1. diamond cubic silicon, Sb_Si–N_i complex, charge 0, Cs symmetry, local vibrational mode: the highest of 3: HSE06 at r2SCAN's lattice ω_harm (64-site cell, 1 k-point) 1032 cm⁻¹